Formula & Space group & System & Theory & Remark & Result \\
\hline
MgO & Fm-3m & Cd on Mg's site, neutral, 1e20 defects/cm³ & r²SCAN + T-matrix and Boltzmann transport & this method missed its lab check & mean phonon-defect scattering rate (2 THz) 1.7 ns⁻¹; mean phonon-defect scattering rate (3 THz) 17 ns⁻¹; mean phonon-defect scattering rate (4 THz) 240 ns⁻¹; mean phonon-defect scattering rate (6 THz) 83 ns⁻¹; mean phonon-defect scattering rate (8 THz) 47 ns⁻¹; mean phonon-defect scattering rate (12 THz) 130 ns⁻¹ \\
the reaction Al(CH3)2Cl2* → Al(CH3)Cl2* + CH3* on Al/Ni-terminated NiAl(110) & - & - & harmonic transition-state theory on optB88-vdW//rev-vdW-DF2 & the same calculation in rev-vdW-DF2 missed its lab check on barriers; an earlier saddle may be higher; only an estimate, as no saddle converged & log10 of the forward rate constant in s⁻¹ (200 °C) 1.4; log10 of the forward rate constant in s⁻¹ (300 °C) 3.2; log10 of the forward rate constant in s⁻¹ (400 °C) 4.5; log10 of the backward rate constant in s⁻¹ (300 °C, per site at unit coverages) 3.1 \\
monoclinic (P21/c) HfO2 with La on 3.12% and Al on 3.12% of cation sites and compensating vacancies on 1.56% of O sites & - & fully relaxed Hf30LaAlO63 supercell, one special quasi-random structure & HSE06 on r²SCAN+rVV10 geometries & not checked against measurements & computed band gap (counting any defect levels) 5.0 eV \\
an isolated pair of neutral Lu and Hf atoms & - & lowest electronic state found & scalar-relativistic r²SCAN & - & energy of the next electron configuration found above the lowest (1.1 Å apart) 0.55 eV; energy of the next electron configuration found above the lowest (1.3 Å apart) 0.71 eV; energy of the next electron configuration found above the lowest (1.4 Å apart) 0.19 eV; energy of the next electron configuration found above the lowest (1.5 Å apart) 0.24 eV; energy of the next electron configuration found above the lowest (1.6 Å apart) 0.02 eV; energy of the next electron configuration found above the lowest (1.8 Å apart) 0.27 eV \\
gaseous HfI3 & - & name: hafnium triiodide & B2GP-PLYP-D3(BJ)//ωB97X-D3(BJ) & not checked against measurements & vertical ionization energy 7.26 eV; adiabatic ionization energy 7.16 eV \\
the asymmetric 22° grain boundary (-1 0 -5)/(1 0 2) in C54 TiSi2 & - & with a the shortest axis and c the longest & DFT (r2SCAN) & - & radius of the largest interstitial hole, to the nearest nucleus 2.14 Å \\
RuO4 on Cl-terminated Si0.5Ge0.5(100)-(2×1), with one Cl per dimer atom & - & molecular adsorption, coverage 0.82 nm⁻² & r²SCAN+rVV10 & one random arrangement of the alloy; at best metastable, as a reacted form is lower in r2SCAN+rVV10; a bond of the surface opens & deformation energy of the surface 2.71 eV; deformation energy of the adsorbate 3.36 eV; interaction energy of the deformed adsorbate and surface -8.10 eV; nonlocal dispersion term of the adsorption energy -0.37 eV; zero-point energy change on adsorption 0.03 eV; highest harmonic wavenumber of the adsorbate 996 cm-1 \\
diamond cubic Si & Fd-3m & S on Si's site next to interstitial Ni, net spin 0 μB at charge +2 and 1 μB at charge +1 & DFT (r2SCAN) & such values missed their lab check & emission width at 0 K (electron capture at charge +2) 0.07 eV; emission width at 0 K (hole capture at charge +1) 0.08 eV \\
cubic W & Im-3m, #229 & sheared along [-1-11] on (112), cell otherwise free to relax & RPBE & not checked against measurements & engineering shear strain at the peak stress 17.5 % \\
Cl-for-Si substitution at the coherent TiSi2(C54)(001)/O-terminated SiO2(α-quartz)(0001) interface & - & most stable site, one solute atom per 0.59 nm², matched at 1:1 surface cells, rotated by 0.1°, SiO2 strained by -2.9% and -3.4%, with a the shortest axis and c the longest & DFT (r2SCAN) & an idealized interface, with no sites tried inside the SiO2 & shortest Cl-Ti distance from the solute 2.62 Å; shortest Cl-Si distance from the solute 2.95 Å; shortest Cl-O distance from the solute 3.11 Å; Bader charge of the Cl solute -0.73 e; Voronoi volume of the Cl solute 20.5 Å³ \\
electron-induced heterolytic cleavage SiCl2Br2 → SiCl2Br⁺ + Br⁻ in the gas phase & - & - & B2GP-PLYP-D3(BJ)//ωB97X-D3(BJ) & not checked against measurements & thermochemical threshold energy at 0 K 8.31 eV \\
rhombohedral ZnInGaO4 & R3m, #160 & As_Ga & DD-RSH-CAM & this charge state isn't settled & distance from the As atom to its nearest neighbour, O (charge +2) 1.74 Å; displacement of the As atom from the lattice site (charge +2) 0.00 Å; distance from the As atom to its nearest neighbour, O (charge 0) 1.98 Å; displacement of the As atom from the lattice site (charge 0) 0.03 Å \\